When the band of the bend of OH bonded to Si (mixed with the Si-O stretch of OH bonded to Si; motion of the slab's own bonds; the higher in wavenumber of 2 such; one mode per cell) at the reacting site after the step Mo(CO)6 → Mo(CO)5* + CO on α-cristobalite SiO2(101) with 4.9 single silanols per nm² (1.6 nm² cell) is calculated with r2SCAN+rVV10 (remark: such values missed their lab check in r2SCAN+rVV10; the product may have lower forms), the harmonic vibrational wavenumber ν̃ is 975 1/cm.